Computed values

Within DFT-PBEsol, a (101) slab of SrNi2Ga2 [I4/mmm] (11.5 Å film) is found to have an E_surf of 1.1 J/m².